First-principles data

According to r²SCAN+rVV10, Co_2 on clean Ti-terminated TiN(111) (lowest form found, unreacted with the surface) (remark: this method missed its lab check; the slab's magnetism may be an artefact; its magnetic state differs between methods) has an energy released per atom when isolated adatoms aggregate into the cluster (positive if exothermic) of 0.12 eV, a single-atom removal energy, referenced to an isolated adatom on the surface of 0.23 eV and an average binding energy per atom of the supported cluster, free-atom reference (positive = bound) of 4.29 eV.
At the DFT (PBEsol) level, a cluster of 6 Co atoms on α-cristobalite SiO2(101) with 4.9 surface F per nm² (lowest form found, unreacted with the surface) (remark: the same calculation in r2SCAN+rVV10 missed its lab check; a cluster changed between flat and heaped in this method) shows an energy released per atom when isolated adatoms aggregate into the cluster (positive if exothermic) of 3.22 eV, a formation energy per atom with respect to bulk metal of 2.44 eV and an average binding energy per atom of the supported cluster, free-atom reference (positive = bound) of 3.38 eV.
At the HSE06+D3(BJ)//r²SCAN+rVV10 level, a 2-atom Bi cluster on bare AlN(10-10) (lowest form found, unreacted with the surface) (remark: the same calculation in r2SCAN+rVV10 missed its lab check) shows an energy released per atom when isolated adatoms aggregate into the cluster (positive if exothermic) of 0.71 eV, a single-atom removal energy, referenced to an isolated adatom on the surface of 1.42 eV and an average binding energy per atom of the supported cluster, free-atom reference (positive = bound) of 3.02 eV.
At the DFT (PBEsol) level, molybdenum cluster (n = 3) on a bare TaC(100) substrate (lowest form found, unreacted with the surface) (remark: the same calculation in r2SCAN+rVV10 missed its lab check) shows an energy released per atom when isolated adatoms aggregate into the cluster (positive if exothermic) of 1.38 eV, a single-atom removal energy, referenced to an isolated adatom on the surface of 1.85 eV, a formation energy per atom with respect to bulk metal of 1.75 eV and an average binding energy per atom of the supported cluster, free-atom reference (positive = bound) of 5.37 eV.
At the HSE06+D3(BJ)//r²SCAN+rVV10 level, 2-atom W cluster on H-passivated Si(111) with one H per surface Si atom (lowest form found, including any reaction with the surface) (remark: the same calculation in r2SCAN+rVV10 missed its lab check; it reacts with the surface, and a lower structure may well be missing) shows an energy released per atom when isolated adatoms aggregate into the cluster (positive if exothermic) of 0.13 eV and an average binding energy per atom of the supported cluster, free-atom reference (positive = bound) of 4.74 eV.
According to HSE06+D3(BJ)//r²SCAN+rVV10, Co_6/m-HfO2(-111) (clean surface) (lowest form found, unreacted with the surface) (remark: the same calculation in r2SCAN+rVV10 missed its lab check; rests on an intact structure that is metastable against reacting with the surface; the program warned about an electronic state; the flat form isn't level) has an energy released per atom when isolated adatoms aggregate into the cluster (positive if exothermic) of 0.96 eV.
At the RPBE level, Ru_2 cluster adsorbed on Cu(111) (lowest form found, unreacted with the surface) (remark: the same calculation in r2SCAN+rVV10 missed its lab check) shows an energy released per atom when isolated adatoms aggregate into the cluster (positive if exothermic) of 0.83 eV, a single-atom removal energy, referenced to an isolated adatom on the surface of 1.67 eV, a formation energy per atom with respect to bulk metal of 2.41 eV and an average binding energy per atom of the supported cluster, free-atom reference (positive = bound) of 3.57 eV.
At the DFT (PBEsol) level, Sn_5/β-Mo2N(001) (bare surface) (lowest form found, unreacted with the surface) (remark: the same calculation in r2SCAN+rVV10 missed its lab check) shows an energy released per atom when isolated adatoms aggregate into the cluster (positive if exothermic) of -0.11 eV, a single-atom removal energy, referenced to an isolated adatom on the surface of -0.04 eV and an energy to split into supported clusters of 3 and 2 atoms of 0.61 eV.
At the DFT (PBEsol) level, Mo_4/θ-TaN(0001):NH (1 ML, on the next N sites) (lowest form found, unreacted with the surface) (remark: the same calculation in r2SCAN+rVV10 missed its lab check; rests on an intact structure that is metastable against reacting with the surface; an idealized termination) shows an energy released per atom when isolated adatoms aggregate into the cluster (positive if exothermic) of 0.96 eV, a single-atom removal energy, referenced to an isolated adatom on the surface of 1.63 eV, a formation energy per atom with respect to bulk metal of 2.46 eV, an average binding energy per atom of the supported cluster, free-atom reference (positive = bound) of 4.66 eV and an energy to split into supported clusters of 2 and 2 atoms of 2.91 eV.
According to RPBE, a 2-atom Cu cluster on bare C54-TiSi2(001) (lowest form found, including any reaction with the surface) (remark: the same calculation in r2SCAN+rVV10 missed its lab check; may include a change of the surface itself; it reacts with the surface, and a lower structure may well be missing; the thin slab distorts; the surface is metastable, as it has a lower form) has an energy released per atom when isolated adatoms aggregate into the cluster (positive if exothermic) of -0.25 eV.
At the r²SCAN+rVV10 level, a 6-atom Au cluster on Pt(111) (lowest form found, unreacted with the surface) (remark: this method missed its lab check; a larger cell may hold a lower, longer shape; the program warned about an electronic state) shows an energy released per atom when isolated adatoms aggregate into the cluster (positive if exothermic) of 0.30 eV, a single-atom removal energy, referenced to an isolated adatom on the surface of 0.49 eV, a formation energy per atom with respect to bulk metal of 0.16 eV, an average binding energy per atom of the supported cluster, free-atom reference (positive = bound) of 3.66 eV, an energy to split into supported clusters of 4 and 2 atoms of 0.77 eV and an energy to split into supported clusters of 3 and 3 atoms of 0.84 eV.
At the r²SCAN+rVV10 level, Ir_2 cluster adsorbed on Rh(111) (lowest form found, unreacted with the surface) (remark: this method missed its lab check; the slab's magnetism may be an artefact) shows an energy released per atom when isolated adatoms aggregate into the cluster (positive if exothermic) of 0.44 eV, a single-atom removal energy, referenced to an isolated adatom on the surface of 0.89 eV, a formation energy per atom with respect to bulk metal of 1.97 eV and an average binding energy per atom of the supported cluster, free-atom reference (positive = bound) of 5.60 eV.
According to HSE06+D3(BJ)//r²SCAN+rVV10, platinum cluster (n = 2) on a bare GaAs(110) substrate (lowest form found, including any reaction with the surface) (remark: the same calculation in r2SCAN+rVV10 missed its lab check; an atom lies within the surface; it reacts with the surface, and a lower structure may well be missing) has an energy released per atom when isolated adatoms aggregate into the cluster (positive if exothermic) of 0.08 eV and an average binding energy per atom of the supported cluster, free-atom reference (positive = bound) of 4.92 eV.
At the DFT (PBEsol) level, a 3-atom Ir cluster on bare TiC(100) (lowest form found, unreacted with the surface) (remark: the same calculation in r2SCAN+rVV10 missed its lab check) shows an energy released per atom when isolated adatoms aggregate into the cluster (positive if exothermic) of 0.84 eV, a single-atom removal energy, referenced to an isolated adatom on the surface of 1.46 eV, a formation energy per atom with respect to bulk metal of 1.59 eV and an average binding energy per atom of the supported cluster, free-atom reference (positive = bound) of 6.78 eV.
At the r²SCAN+rVV10 level, a 2-atom Cu cluster on bare monoclinic ZrO2(-111) (lowest form found, unreacted with the surface) (remark: this method missed its lab check) shows an energy released per atom when isolated adatoms aggregate into the cluster (positive if exothermic) of 0.84 eV, a single-atom removal energy, referenced to an isolated adatom on the surface of 1.68 eV, a formation energy per atom with respect to bulk metal of 1.67 eV and an average binding energy per atom of the supported cluster, free-atom reference (positive = bound) of 2.47 eV.
At the rev-vdW-DF2 level, a 5-atom Ti cluster on a free monolayer of MoS2, with one top S in 16 missing (lowest form found, unreacted with the surface) (remark: the same calculation in r2SCAN+rVV10 missed its lab check; each separated part has a vacancy of its own; rests on an intact structure that is metastable against reacting with the surface; the flat form isn't level) shows an energy released per atom when isolated adatoms aggregate into the cluster (positive if exothermic) of -1.19 eV, a single-atom removal energy, referenced to an isolated adatom on the surface of -1.22 eV and an energy to split into supported clusters of 3 and 2 atoms of 0.16 eV.